Q: What does the study of a defect in HSE06 (with r²SCAN+rVV10's lattice and size correction) give for an aluminum interstitial defect (Al_i) in Ag2CdSiTeSe3 (Cm)?
A: The defect's deepest level by HSE06, from the nearer band edge is 0.46 eV.